Pd5MnAs (P4/mmm), neutral vacancy on the palladium sublattice (11-fold site), 28-atom cell, from the pure elements / MS-B86bl (remark: doubtful: it includes the strain energy of another functional's geometry) / formation energy: 1.52 eV
ordered ZnS0.5Se0.25Te0.25 (P3m1), neutral vacancy on the sulfur sublattice (site 1 of 4), 48-atom cell, from the pure elements / HSE06 (remark: doubtful: it includes the strain energy of another functional's geometry) / formation energy: 3.73 eV
Sc3Mg5 (I4/mmm), neutral magnesium-on-scandium antisite defect (8-fold site), 32-atom cell, Mg-rich / PET-OMAD-S (machine-learned potential) / formation energy: 0.18 eV
Ta2Sn3Se10 (P-3m1), neutral Li interstitial, 45-atom cell, from the pure elements / r2SCAN+D3(BJ)-ATM / formation energy: -1.57 eV
SnGaMg5 (P4/mmm), neutral gallium-on-tin antisite defect, 28-atom cell, from the pure elements / r2SCAN / formation energy: 0.20 eV
IrY4Te3 (Cmmm), neutral vacancy on the yttrium sublattice (next to 1 Ir and 5 Te), 32-atom cell, from the pure elements / PBEsol / formation energy: 2.09 eV
ordered Hg0.8Zn0.2Se0.2Te0.8 (I-4), neutral vacancy on the tellurium sublattice, 30-atom cell, from the pure elements / r2SCAN+SOC (remark: doubtful: it includes the strain energy of another functional's geometry) / formation energy: 1.63 eV
Pt2YLa2 (P4/mbm), neutral vacancy on the yttrium sublattice, 30-atom cell, from the pure elements / vdW-DF-cx (remark: doubtful: it includes the strain energy of another functional's geometry) / formation energy: 1.77 eV
BiNa2Cs (P-3m1), neutral vacancy on the bismuth sublattice, 32-atom cell, from the pure elements / AM05 (remark: doubtful: it includes the strain energy of another functional's geometry) / formation energy: 2.25 eV
Nb2TiK3O9 (P-3m1), neutral vacancy on the niobium sublattice, 30-atom cell, from the pure elements / r2SCAN-L (remark: doubtful: it includes the strain energy of another functional's geometry) / formation energy: 17.25 eV
Ir2La7Te2 (Imm2), neutral tellurium-on-iridium antisite defect, 33-atom cell, from the pure elements / PET-MAD-S 1.6 (machine-learned potential) / formation energy: -1.08 eV
Sr3Ga3Ge2TaO14 (P321), neutral vacancy on the strontium sublattice, 46-atom cell, from the pure elements / PBEsol (remark: doubtful: the cell isn't fully relaxed) / formation energy: 10.61 eV